First-principles data

According to DFT-HSE06, a vacancy of Mg in MgO (Fm-3m) (charge +2, spin 2, about D4h symmetry, nucleus: Mg with 6 O at 2.07 to 2.14 Å, 2.14 Å from the atom with the most spin, mean of 8 alike) (remark: HSE06, which gave the structure, may spread the hole too far; the isotropic part lacks core polarization) has an isotropic ²⁵Mg hyperfine coupling a of 0.71 MHz and an axial ²⁵Mg hyperfine coupling b (A∥ = a + 2b) of -0.06 MHz.